Computed values

Boltzmann equation in PET-OMat, on a structure that the potential relaxed and DFT didn't run on AcLuO3 [Pnma], temperature: 300 finished: relative weight of the Wigner coherence term in κ_lat at 300 K (BTE with an ML interatomic potential) = 12 %, Γ_4ph/Γ_total of heat-carrying modes (300 K, BTE, ML potential) = 9 %, cutoff MFP giving half of the total lattice thermal conductivity at 300 K by the BTE with a machine-learned force field = 32.8 nm
Boltzmann equation in PET-MAD, on a structure that the potential relaxed and DFT didn't run on PtMgO3 [R-3], temperature: 300, grain: 20 finished: relative weight of the Wigner coherence term in κ_lat at 300 K (BTE with an ML interatomic potential) = 1 %, Γ_4ph/Γ_total of heat-carrying modes (300 K, BTE, ML potential) = 6 %, cutoff MFP giving half of the total lattice thermal conductivity at 300 K by the BTE with a machine-learned force field = 59.8 nm, κ_l,avg (grain size 20 nm, 300 K, MLIP-BTE) = 5.39 W/mK
Boltzmann equation in PET-MAD, on a structure that the potential relaxed and DFT didn't run on In2HgBaP2 [R-3m], temperature: 300 finished: relative weight of the Wigner coherence term in κ_lat at 300 K (BTE with an ML interatomic potential) = 2 %, Γ_4ph/Γ_total of heat-carrying modes (300 K, BTE, ML potential) = 9 %, cutoff MFP giving half of the total lattice thermal conductivity at 300 K by the BTE with a machine-learned force field = 47.8 nm
Boltzmann equation in PET-MAD, on a structure that the potential relaxed and DFT didn't run on Li2Be2AsP [P4/nmm], temperature: 300 finished: relative weight of the Wigner coherence term in κ_lat at 300 K (BTE with an ML interatomic potential) = 4 %, Γ_4ph/Γ_total of heat-carrying modes (300 K, BTE, ML potential) = 10 %, cutoff MFP giving half of the total lattice thermal conductivity at 300 K by the BTE with a machine-learned force field = 18.3 nm
Boltzmann equation in PET-MAD, on a structure that the potential relaxed and DFT didn't run on Sc2SrS4 [Cmcm], temperature: 300 finished: relative weight of the Wigner coherence term in κ_lat at 300 K (BTE with an ML interatomic potential) = 11 %, Γ_4ph/Γ_total of heat-carrying modes (300 K, BTE, ML potential) = 13 %, cutoff MFP giving half of the total lattice thermal conductivity at 300 K by the BTE with a machine-learned force field = 10.3 nm
Boltzmann equation in PET-MAD, on a structure that the potential relaxed and DFT didn't run on NaAuF4 [I4/mcm], temperature: 300 finished: relative weight of the Wigner coherence term in κ_lat at 300 K (BTE with an ML interatomic potential) = 13 %, Γ_4ph/Γ_total of heat-carrying modes (300 K, BTE, ML potential) = 18 %, cutoff MFP giving half of the total lattice thermal conductivity at 300 K by the BTE with a machine-learned force field = 7.8 nm
Boltzmann equation in PET-OMat, on a structure that the potential relaxed and DFT didn't run on OsFe2Ta3Sb3 [I-4m2], temperature: 300 finished: relative weight of the Wigner coherence term in κ_lat at 300 K (BTE with an ML interatomic potential) = 1 %, Γ_4ph/Γ_total of heat-carrying modes (300 K, BTE, ML potential) = 3 %, cutoff MFP giving half of the total lattice thermal conductivity at 300 K by the BTE with a machine-learned force field = 50.1 nm
Boltzmann equation in PET-MAD, on a structure that the potential relaxed and DFT didn't run on NbS2Cl2 [C2/m], temperature: 300 finished: relative weight of the Wigner coherence term in κ_lat at 300 K (BTE with an ML interatomic potential) = 2 %, Γ_4ph/Γ_total of heat-carrying modes (300 K, BTE, ML potential) = 6 %, cutoff MFP giving half of the total lattice thermal conductivity at 300 K by the BTE with a machine-learned force field = 43.7 nm